When FeMnSc (No. 74) is calculated with r²SCAN with spin–orbit coupling, the magnetic anisotropy constant is 0.25 MJ/m³ and the magnetic anisotropy energy is 0.037 meV per magnetic atom. When La2CoSe (Cmcm) is calculated with r²SCAN with spin–orbit coupling, the magnetic anisotropy constant is 0.22 MJ/m³ and the magnetic anisotropy energy is 0.15 meV per magnetic atom. When Ni9VMg2 (No. 123) is calculated with r²SCAN with spin–orbit coupling, the magnetic anisotropy constant is 0.082 MJ/m³ and the magnetic anisotropy energy is 0.017 meV per magnetic atom. We ran r²SCAN with spin–orbit coupling on PdFeAs (No. 11) and found that its magnetic anisotropy constant is 0.70 MJ/m³ and its magnetic anisotropy energy is 0.19 meV per magnetic atom. We ran r²SCAN with spin–orbit coupling on PtNi3Co3 (No. 176) and found that its magnetic anisotropy constant is 1.09 MJ/m³, its magnetic anisotropy energy is 0.091 meV per magnetic atom, its magnetic anisotropy field is 2.2 T, its magnetic hardness parameter is 0.95 and its bound on the energy product is 300 kJ/m³. When Ni8Rh (I4/mmm) is calculated with r²SCAN with spin–orbit coupling, the magnetic anisotropy constant is 0.37 MJ/m³, the magnetic anisotropy energy is 0.025 meV per magnetic atom, the magnetic anisotropy field is 1.1 T, the magnetic hardness parameter is 0.81 and the bound on the energy product is 139 kJ/m³. When Pt4PdMn5 (No. 47) is calculated with r²SCAN with spin–orbit coupling, the magnetic anisotropy constant is 0.31 MJ/m³ and the magnetic anisotropy energy is 0.056 meV per magnetic atom. When Co12In4C3 (P4/mmm) is calculated with r²SCAN with spin–orbit coupling, the magnetic anisotropy constant is 0.37 MJ/m³ and the magnetic anisotropy energy is 0.043 meV per magnetic atom. We ran r²SCAN with spin–orbit coupling on RhRuMnSi (No. 216) and found that its magnetic anisotropy constant is -0.038 MJ/m³ and its magnetic anisotropy energy is -0.012 meV per magnetic atom. We ran r²SCAN with spin–orbit coupling on Pt6NiMo (No. 12) and found that its magnetic anisotropy constant is 1.04 MJ/m³ and its magnetic anisotropy energy is 0.77 meV per magnetic atom. When Ni17Ca2 (No. 166) is calculated with r²SCAN with spin–orbit coupling, the magnetic anisotropy constant is 0.70 MJ/m³, the magnetic anisotropy energy is 0.060 meV per magnetic atom, the magnetic anisotropy field is 3.4 T, the magnetic hardness parameter is 1.80 and the bound on the energy product is 54 kJ/m³. When NiPd (Cmcm) is calculated with r²SCAN with spin–orbit coupling, the magnetic anisotropy constant is 0.070 MJ/m³ and the magnetic anisotropy energy is 0.011 meV per magnetic atom. We ran r²SCAN with spin–orbit coupling on Ir3Co5 (No. 15) and found that its magnetic anisotropy constant is 2.06 MJ/m³, its magnetic anisotropy energy is 0.25 meV per magnetic atom, its magnetic anisotropy field is 4.0 T, its magnetic hardness parameter is 1.25 and its bound on the energy product is 330 kJ/m³. When Ni9Mn2V (No. 123) is calculated with r²SCAN with spin–orbit coupling, the magnetic anisotropy constant is -0.54 MJ/m³ and the magnetic anisotropy energy is -0.075 meV per magnetic atom. When FeY (No. 194) is calculated with r²SCAN with spin–orbit coupling, the magnetic anisotropy constant is -0.19 MJ/m³ and the magnetic anisotropy energy is -0.056 meV per magnetic atom. We ran r²SCAN with spin–orbit coupling on CrVC (No. 156) and found that its magnetic anisotropy constant is 0.050 MJ/m³ and its magnetic anisotropy energy is 0.0096 meV per magnetic atom. We ran r²SCAN with spin–orbit coupling on V2FeRh3 (Cmmm) and found that its magnetic anisotropy constant is 0.57 MJ/m³ and its magnetic anisotropy energy is 0.094 meV per magnetic atom. When MnWO4 (Cmcm) is calculated with r²SCAN with spin–orbit coupling, the magnetic anisotropy constant is 0.051 MJ/m³ and the magnetic anisotropy energy is 0.027 meV per magnetic atom. We ran r²SCAN with spin–orbit coupling on CrSbSe2 (No. 166) and found that its magnetic anisotropy constant is -0.028 MJ/m³ and its magnetic anisotropy energy is -0.017 meV per magnetic atom. When Ni12Co5Y2 (No. 166) is calculated with r²SCAN with spin–orbit coupling, the magnetic anisotropy constant is -0.10 MJ/m³ and the magnetic anisotropy energy is -0.0091 meV per magnetic atom. We ran r²SCAN with spin–orbit coupling on InCuPd14 (No. 38) and found that its magnetic anisotropy constant is 0.023 MJ/m³ and its magnetic anisotropy energy is 0.0029 meV per magnetic atom. When Al2IrRhMn2Ti2 (No. 115) is calculated with r²SCAN with spin–orbit coupling, the magnetic anisotropy constant is 0.39 MJ/m³ and the magnetic anisotropy energy is 0.27 meV per magnetic atom. When MnVB4 (No. 191) is calculated with r²SCAN with spin–orbit coupling, the magnetic anisotropy constant is -0.60 MJ/m³ and the magnetic anisotropy energy is -0.17 meV per magnetic atom. We ran r²SCAN with spin–orbit coupling on Ni13Au3 (Amm2) and found that its magnetic anisotropy constant is 0.31 MJ/m³, its magnetic anisotropy energy is 0.029 meV per magnetic atom, its magnetic anisotropy field is 1.3 T, its magnetic hardness parameter is 1.04 and its bound on the energy product is 72 kJ/m³.